{"formula": "ZrTiAg", "sg": "I4mm", "xc": "DFT-HSE06", "compression modulus [GPa]": 112}
{"formula": "Ag2PdPt5", "sg": "Amm2", "xc": "DFT-PBEsol", "compression modulus [GPa]": 224}
{"formula": "Na2LiSe3", "sg": "Cm", "xc": "DFT-PBEsol", "compression modulus [GPa]": 19}
{"formula": "GaNbO4", "sg": "I41md", "xc": "PET-MAD-S 1.6 (machine-learned potential)", "compression modulus [GPa]": 214}
{"formula": "HfCd", "sg": "P4/nmm", "xc": "DFT-PBEsol", "compression modulus [GPa]": 95}
{"formula": "Nb4B2SnSb", "sg": "P-6m2", "xc": "DFT-PBEsol", "compression modulus [GPa]": 168}
{"formula": "ordered Hf0.5Zr0.5TaN", "sg": "Imma", "xc": "PET-OMat-S (machine-learned potential)", "compression modulus [GPa]": 207}
{"formula": "BaAgI5Br", "sg": "P1", "xc": "PET-OMAD-S (machine-learned potential)", "compression modulus [GPa]": 8}
{"formula": "NbMo7", "sg": "P4/mmm", "xc": "PET-OMat-S (machine-learned potential)", "compression modulus [GPa]": 238}
{"formula": "SrLi6F8", "sg": "R-3", "xc": "PET-MAD-S 1.6 (machine-learned potential)", "compression modulus [GPa]": 59}
{"formula": "YCu3Ge", "sg": "P4mm", "xc": "DFT-HSE06", "compression modulus [GPa]": 99}
{"formula": "Ta3P5", "sg": "Cmcm", "xc": "DFT-PBEsol", "compression modulus [GPa]": 109}
{"formula": "HfSn5Se12", "sg": "C2", "xc": "DFT-r2SCAN", "compression modulus [GPa]": 10}
{"formula": "SrCaMgSe3", "sg": "C2/c", "xc": "DFT-PBEsol", "compression modulus [GPa]": 52}
{"formula": "Ag3GeS4", "sg": "I-42m", "xc": "DFT-PBEsol", "compression modulus [GPa]": 69}
{"formula": "Ir3RhCu", "sg": "Cm", "xc": "PET-OMat-S (machine-learned potential)", "compression modulus [GPa]": 267}